Cd3Hg2Te5 (R3m) / DFT-PBE / formation energy from the elements: -0.34 eV atom⁻¹
CoAgGaSb (Pmn2_1, orthorhombic) / DFT-r2SCAN (remark: doubtful: it includes the strain energy of another functional's geometry) / formation energy from the elements: 0.18 eV atom⁻¹